compound	space group	case	theory	remark	principal component of A(¹⁷O) with the smallest absolute value [MHz]	principal component of A(¹⁷O) with the second-largest magnitude [MHz]	¹⁷O A-tensor eigenvalue of largest magnitude [MHz]	core-polarisation term of the isotropic ¹⁷O HFCC [MHz]
monoclinic Ga2O3	-	Re_Ga, charge +3, spin 1/2, on the Ga site with 6 O at a mean 2.00 Å, about Cs symmetry, nucleus: O with 1 Re at 1.88 Å and 2 Ga at 1.92 to 2.13 Å, 1.88 Å from the atom with the most spin, mean of 2 alike	HSE06	-	8.77	14.7	-25.5	5.66
monoclinic HfO2	-	N_O-Mg_Hf pair, charge 0, spin 1/2, on the O site with 3 Hf at a mean 2.08 Å, about C1 symmetry, nucleus: O with 1 N at 1.37 Å, 1 Mg at 2.16 Å and 1 Hf at 2.19 Å, 1.37 Å from the atom with the most spin	HSE06	-	12.2	15.6	-84.4	25.4
monoclinic ZrO2	-	Ti_Zr-C_O pair, charge +1, spin 1/2, on the O site with 3 Zr at a mean 2.09 Å, about C1 symmetry, nucleus: O with 3 Zr at 2.04 to 2.15 Å, 2.85 Å from the atom with the most spin	HSE06	this charge is never the stable one	-9.85	-9.97	-23.0	3.33
sinoite (Si2N2O)	-	Al_Si-Al_Si pair, charge -1, spin 1/2, about C1 symmetry, nucleus: O with 1 Si at 1.59 Å and 1 Al at 1.70 Å, 2.81 Å from the atom with the most spin	HSE06	-	-7.68	-7.83	-15.6	1.83
anatase TiO2	-	Co_Ti, charge +1, spin 1, about Cs symmetry, nucleus: O with 1 Co at 1.90 Å and 2 Ti at 1.92 to 1.98 Å, 1.9 Å from the atom with the most spin, mean of 2 alike	HSE06	a lower, rearranged state exists	-2.41	2.73	-6.50	-1.18
rock-salt MgO	-	Ti_Mg, charge 0, spin 1, about C2h symmetry, nucleus: O with 6 Mg at 2.10 to 2.11 Å, 4.7 Å from the atom with the most spin, mean of 12 alike	HSE06	-	-0.18	-0.19	-0.55	0.01
alpha-Al2O3	R-3c	La on Al's site next to Si on Al's site, charge 0, spin 1/2, about C1 symmetry, nucleus: O with 3 Al at 1.81 to 2.01 Å, 2.35 Å from the atom with the most spin	HSE06	this charge is never the stable one	-89.8	-90.0	-128	8.82
HfZrO4 (hafnium zirconium oxide)	No. 7	La_Hf-F_O pair, polar orthorhombic phase, Hf and Zr in alternate (001) planes, charge -1, spin 1/2, on the O site with 1 Hf and 2 Zr at a mean 2.11 Å, about C1 symmetry, nucleus: O with 2 Zr at 2.06 to 2.23 Å, 1 Hf at 2.15 Å and 1 La at 2.82 Å, 2.23 Å from the atom with the most spin	HSE06	-	0.01	0.61	-13.8	2.98
wurtzite ZnO	-	V_Zn-Ag_Zn pair, charge -2, spin 1/2, about Cs symmetry, nucleus: O with 3 Zn at 1.93 to 1.94 Å and 1 Ag at 2.39 Å, 2.39 Å from the atom with the most spin, mean of 2 alike	HSE06	-	-17.4	-17.5	-52.8	9.77
HfSiO4	I41/amd	B on Si's site next to Si on Hf's site, charge 0, spin 1/2, about C1 symmetry, nucleus: O with 1 Si at 1.59 Å and 1 Hf at 2.00 Å, 2.12 Å from the atom with the most spin	HSE06	a lower, rearranged state exists	-38.8	-39.8	-163	34.0
alpha-quartz GeO2	-	Si_Ge-Hf_Ge pair, charge +1, spin 1/2, about C1 symmetry, nucleus: O with 1 Si at 1.61 Å and 1 Ge at 1.76 Å, 2.57 Å from the atom with the most spin	HSE06	HSE06, which gave the structure, may spread the hole too far	3.51	4.20	-13.9	4.88
tetragonal SrTiO3	I4/mcm	Ru on Ti's site, charge 0, spin 1, about C1 symmetry, nucleus: O with 1 Ti at 1.94 Å, 1 Ru at 1.99 Å and 4 Sr at 2.72 to 2.78 Å, 1.99 Å from the atom with the most spin	HSE06	some of the distortion may be the host's own	2.68	4.49	-8.80	2.44